Calculated properties

PET-OMAD-S (machine-learned potential) run on AlBNAs in R3m, No. 160 finished: elastic constant C44 = 64.11 GPa, Poisson's ratio (Hill average) = 0.251, longitudinal speed of sound in a polycrystal = 7.871 km/s, transverse speed of sound in a polycrystal = 4.538 km/s, elastic Debye temperature = 648.9 K
MACE-MPA-0+D3(BJ) (machine-learned potential) run on K2Ca2PAs in P4mm, No. 99 finished: elastic constant C44 = 6.93 GPa, Poisson's ratio (Hill average) = 0.318, longitudinal speed of sound in a polycrystal = 4.313 km/s, transverse speed of sound in a polycrystal = 2.227 km/s, elastic Debye temperature = 238.1 K
MACE-MPA-0 (machine-learned potential) run on La3AlO in P4/mmm, No. 123 finished: elastic constant C44 = 31.50 GPa, Poisson's ratio (Hill average) = 0.332, longitudinal speed of sound in a polycrystal = 3.654 km/s, transverse speed of sound in a polycrystal = 1.831 km/s, elastic Debye temperature = 210.8 K
PET-MAD-S 1.6 (machine-learned potential) run on Zr6N in P-31m, No. 162 finished: elastic constant C44 = 49.76 GPa, Poisson's ratio (Hill average) = 0.266, longitudinal speed of sound in a polycrystal = 5.196 km/s, transverse speed of sound in a polycrystal = 2.933 km/s, elastic Debye temperature = 352.9 K
PET-OMat-S (machine-learned potential) run on HfCoNiSi2 in I-4m2, No. 119 finished: elastic constant C44 = 96.21 GPa, Poisson's ratio (Hill average) = 0.303, longitudinal speed of sound in a polycrystal = 5.742 km/s, transverse speed of sound in a polycrystal = 3.054 km/s, elastic Debye temperature = 427.4 K
PET-OMat-S (machine-learned potential) run on Ga2AlP2Sb in I-4m2 finished: elastic constant C44 = 47.34 GPa, Poisson's ratio (Hill average) = 0.256, Vickers hardness (empirical estimate) = 5.652 GPa, longitudinal speed of sound in a polycrystal = 5.277 km/s, transverse speed of sound in a polycrystal = 3.022 km/s, elastic Debye temperature = 348.2 K
PET-OMat-S (machine-learned potential) run on SrAuSi in P63/mmc, No. 194 finished: elastic constant C44 = 25.25 GPa, Poisson's ratio (Hill average) = 0.296, longitudinal speed of sound in a polycrystal = 3.769 km/s, transverse speed of sound in a polycrystal = 2.029 km/s, elastic Debye temperature = 231.0 K
PET-OMat-S (machine-learned potential) run on ZnPbAs2 in R3m, No. 160 finished: elastic constant C44 = 16.45 GPa, Poisson's ratio (Hill average) = 0.297, longitudinal speed of sound in a polycrystal = 3.408 km/s, transverse speed of sound in a polycrystal = 1.830 km/s, elastic Debye temperature = 201.3 K